Formula & Functional & Remark & Result \\
\hline
a-As$_{29}$Se$_{53}$Te$_{18}$ & r2SCAN+rVV10 & a learned potential made the glass & density 4.71 g/cm3 \\
a-Hf$_{0.55}$Si$_{0.26}$Al$_{0.19}$O$_{1.905}$ & r2SCAN+rVV10 & a learned potential made the glass & density 6.42 g/cm3 \\
a-Al$_{0.62}$Mg$_{0.17}$La$_{0.15}$Si$_{0.06}$O$_{1.445}$ & a learned potential & - & density 3.542 g/cm3; atomic density 78.403 atoms/nm³; mean cationic coordination number 4.766 \\
a-Hf$_{0.93}$Si$_{0.07}$O$_2$ & r2SCAN+rVV10 & a learned potential made the glass & density 8.91 g/cm3 \\
Co$_{35}$Fe$_{51}$Ta$_{14}$ amorphous alloy & DFT (r2SCAN) & a learned potential made the glass & density 9.942 g/cm3; mean coordination number ⟨r⟩ 12.705; bond length (mean) 2.617 angstrom; formation energy E$_f$ 0.075 eV atom⁻¹ \\
a-Ge$_{28}$Sb$_{39}$Se$_{33}$ & r2SCAN+rVV10 & a learned potential made the glass & density 5.43 g/cm3 \\
a-Zr$_{0.81}$Ba$_{0.19}$O$_{1.81}$ & r2SCAN+rVV10 & a learned potential made the glass & density 5.36 g/cm3 \\
Ca$_{0.6}$Al$_{0.3}$Ga$_{0.1}$ amorphous alloy & DFT (r2SCAN) & a learned potential made the glass & density 2.14 g/cm3 \\
a-As$_{36}$Ge$_{24}$Te$_{40}$ & r2SCAN+rVV10 & a learned potential made the glass & density 5.181 g/cm3; Young's modulus 25.332 GPa; mean coordination number ⟨r⟩ 2.853; bond length (mean) 2.577 angstrom; formation energy E$_f$ 0.077 eV atom⁻¹ \\
amorphous Ag18Te71Se11 & r2SCAN+rVV10 & a learned potential made the glass & density 6.345 g/cm3; Young's modulus 27.367 GPa; mean coordination number ⟨r⟩ 3.363; bond length (mean) 2.846 angstrom; formation energy E$_f$ 0.068 eV atom⁻¹ \\
a-Ge$_{20}$Se$_{48}$Te$_{32}$ & r2SCAN+rVV10 & a learned potential made the glass & density 4.72 g/cm3 \\
a-Hf$_{0.5}$Lu$_{0.39}$Si$_{0.11}$O$_x$N$_y$ (N/(N+O) = 0.13) & r2SCAN+rVV10 & a learned potential made the glass & density 8.92 g/cm3 \\